First-principles data

Q: What does r²SCAN give for P occupying a Ni site at the coincidence-site-lattice Σ5 (210)[001] symmetric tilt boundary in fluorite NiSi2 (X_Ni substitutional at the GB, distance to GB plane 1.4 Å, one X atom per 1.30 nm²) (remark: not checked against measurements; a lower, rearranged form isn't counted)?
A: The segregation energy relative to a substitutional site in bulk NiSi2 (negative = favorable segregation) is -1.65 eV.